| crystal | symmetry | method | remark | enthalpy of formation [eV/atom] | lab value |
|---|---|---|---|---|---|
| ordered W0.5Mo0.5Al | Pm | AM05 | doubtful: it includes the strain energy of another functional's geometry | -0.07 | - |
| Na3ScCl6 | R-3 | r2SCAN | - | -2.24 | - |
| RbK3Na2P2 | P3m1 | PBEsol | - | -0.27 | - |
| Mo3As2P | P-62c | SCAN+rVV10 | - | -0.38 | - |
| Cs2RbMg3H9 | R-3m | r2SCAN+SOC | - | -0.33 | - |
| K2Li2SrP2 | R-3m | PBEsol+D3(BJ) | doubtful: it includes the strain energy of another functional's geometry | -0.65 | - |
| AgTlInAlF6 | F-43m | LAK | - | -2.74 | - |
| ordered Ba0.75Sr0.25Sn2 | Pmn21 | PBEsol | - | -0.60 | - |
| hexagonal zinc telluride | P63mc | PET-OMAD-S (machine-learned potential) | - | -0.40 | ZnTe (cubic, F-43m): formation enthalpy = -120 kJ/mol |
| Cu2CdGeTe2Se2 | C2 | AM05 | doubtful: it includes the strain energy of another functional's geometry | -0.23 | - |
| WGe5C6 | C222 | LDA | doubtful: it includes the strain energy of another functional's geometry | 0.63 | - |
| MgZnGaAl2 | I4mm | LDA | doubtful: it includes the strain energy of another functional's geometry | -0.05 | - |
| CaCu2Sn2 | C2/m | OFR2 | - | -0.34 | - |
| ZrRhAs | F-43m | mBEEF | - | -1.20 | - |
| chalcopyrite magnesium silicon arsenide | I-42d | LDA | doubtful: it includes the strain energy of another functional's geometry | -0.30 | - |
| ZnAlBiS | R3m | PET-OMAD-S (machine-learned potential) | - | -0.25 | - |